Computed values

a-SiO2 surface, OH coverage 4.1 nm⁻², reaction O-H* + SiH2I2 → O-SiH2I* + HI (first ligand exchange), 1.45 nm² slab cell by transition-state theory on HSE06-D3(BJ)//r2SCAN+rVV10 (remark: r2SCAN+rVV10 missed its lab check on barriers; one patch of a glass that a learned potential made) → log10 of the rate of crossing the barrier in s⁻¹ (from the gas at 1 Torr, per free site, 200 °C) -1.8, log10 of the rate of crossing the barrier in s⁻¹ (from the gas at 1 Torr, per free site, 300 °C) -1.5, log10 of the rate of crossing the barrier in s⁻¹ (from the gas at 1 Torr, per free site, 400 °C) -1.3, log10 of the rate constant of crossing the barrier in s⁻¹ (from the adsorbed state, 100 °C) -2.2, log10 of the rate constant of crossing the barrier in s⁻¹ (from the adsorbed state, 200 °C) 0.7, log10 of the rate constant of crossing the barrier in s⁻¹ (from the adsorbed state, 300 °C) 2.5
Ge(100)-(2×1) fully covered by OH–Ge–Ge–H dimers, all oriented the same way within the row, etch step (*Ge)2(*GeH)Ge(OH) + HCl(g) → (*Ge)2(*GeH)GeCl + H2O(g) (HCl replacing OH), at the Ge that starts bonded to O at 1.80, Ge at 2.44, Ge at 2.45 and Ge at 2.52 Å, whose 1.80 Å bond breaks, 1.28 nm² cell by transition-state theory on HSE06-D3(BJ)//r2SCAN+rVV10 with a CCSD(T) cluster correction (remark: r2SCAN+rVV10 missed its lab check on barriers; a higher saddle may lie on the way; the saddle covers only a later part of the step) → log10 of the rate of crossing the barrier in s⁻¹ (from the gas at 1 Torr, per free site, 250 °C) 4.3, log10 of the rate of crossing the barrier in s⁻¹ (from the gas at 1 Torr, per free site, 600 °C) 3.5, log10 of the rate constant of crossing the barrier in s⁻¹ (from the start of the path, 25 °C) 10.2, log10 of the rate constant of crossing the barrier in s⁻¹ (from the start of the path, 250 °C) 11.3, log10 of the rate constant of crossing the barrier in s⁻¹ (from the start of the path, 600 °C) 12.0
hydroxylated monoclinic-phase HfO2 (-111), OH site density 2.3 per nm² terminal plus 2.3 per nm² bridging, reaction Mo(CO)6 → Mo(CO)5* + CO (neutral ligand's displacement), 1.31 nm² slab cell by transition-state theory on RPBE//r2SCAN+rVV10 (remark: not checked against measurements; the barrier may be largely the molecule's release from another site) → log10 of the rate of crossing the barrier in s⁻¹ (from the gas at 1 Torr, per free site, 100 °C) -26.2, log10 of the rate of crossing the barrier in s⁻¹ (from the gas at 1 Torr, per free site, 200 °C) -20.6, log10 of the rate of crossing the barrier in s⁻¹ (from the gas at 1 Torr, per free site, 300 °C) -16.9, log10 of the rate of crossing the barrier in s⁻¹ (from the gas at 1 Torr, per free site, 400 °C) -14.3
slab of Si(111) whose top-layer atoms are each capped with one H, etch step (*Si)3Si• + CF3I(g) → (*Si)3SiI + CF3(g) (the dangling bond taking I from CF3I), periodic slab with a lateral area of 1.15 nm² by transition-state theory on RPBE//r2SCAN+rVV10 (remark: r2SCAN+rVV10 missed its lab check on barriers; a barrierless path may exist; semilocal DFT tends to lower or remove radicals' barriers) → log10 of the rate of crossing the barrier in s⁻¹ (from the gas at 1 Torr, per free site, 25 °C) -9.3, log10 of the rate of crossing the barrier in s⁻¹ (from the gas at 1 Torr, per free site, 250 °C) -4.5, log10 of the rate of crossing the barrier in s⁻¹ (from the gas at 1 Torr, per free site, 600 °C) -1.8